According to DFT-PBEsol, orthorhombic TiNiSi (Pnma) has a N(E) within ~0.4 eV of E_F of 0.529 states/eV per atom.
According to vdW-DF2, a neutral As vacancy defect (site 1 of 3) in Ba2AgCu3As4 (P-4m2) (30-atom cell) has a N(E) within ~0.4 eV of E_F of 0.369 states/eV per atom.
According to DFT-PBEsol, La8As3PSe4 (R-3m) has a N(E) within ~0.4 eV of E_F of 0.430 states/eV per atom.
According to DFT (r2SCAN), a neutral Ca vacancy defect in CaY3Ag4 (P4/mmm) (32-atom cell) has a N(E) within ~0.4 eV of E_F of 0.719 states/eV per atom.
At the DFT-PBEsol level, Ga2InB3AsSb5 (Pmm2) shows a N(E) within ~0.4 eV of E_F of 0.110 states/eV per atom and a ΔE_mix vs. Pmm2 Ga2B4AsSb5 and Pmm2 Ga2In4AsSb5 of 106.6 meV per atom.
At the hybrid DFT (HSE06) level, Pt substituting for Ni (11-fold site) in Ni5Si2 (P2/m) (1 in 20) shows a N(E) within ~0.4 eV of E_F of 0.309 states/eV per atom.
According to rev-vdW-DF2, Ge replacing As (9-fold site) in CaRh6As4 (P-6m2) (1 in 12) has a N(E) within ~0.4 eV of E_F of 0.473 states/eV per atom.
At the r2SCAN+SOC level, a neutral Ge vacancy defect in Ba2Rh5Ge4 (Fmmm) (33-atom cell) shows a N(E) within ~0.4 eV of E_F of 0.372 states/eV per atom.
According to hybrid DFT (HSE06), PdGe3P2 (P1) has a N(E) within ~0.4 eV of E_F of 0.091 states/eV per atom.
According to r2SCAN+D3(BJ), 4H(b)-tantalum(IV) selenide has a N(E) within ~0.4 eV of E_F of 0.527 states/eV per atom.
According to DFT-PBEsol, a neutral Mo vacancy defect in TaMoC2 (P-3m1) (36-atom cell) has a N(E) within ~0.4 eV of E_F of 0.563 states/eV per atom.
At the r2SCAN+SOC level, Sc2RuZn4 (P4/nmm) shows a N(E) within ~0.4 eV of E_F of 0.247 states/eV per atom.
At the hybrid DFT (HSE06) level, PtAg4Cu3 (Pmmm) shows a N(E) within ~0.4 eV of E_F of 0.205 states/eV per atom.
At the PBEsol+SOC level, PrY3Cu8P8 (I4mm) shows a N(E) within ~0.4 eV of E_F of 0.505 states/eV per atom, a largest atomic spin magnetic moment of 1.948 Bohr magnetons and a largest orbital moment magnitude on any atom of 1.655 Bohr magnetons.
At the r2SCAN+rVV10 level, N replacing C in ScB2C (Pmma) (1 in 8) shows a N(E) within ~0.4 eV of E_F of 0.229 states/eV per atom.
According to DFT (LDA), InSn (P-6m2) (remark: doubtful) has a N(E) within ~0.4 eV of E_F of 0.500 states/eV per atom.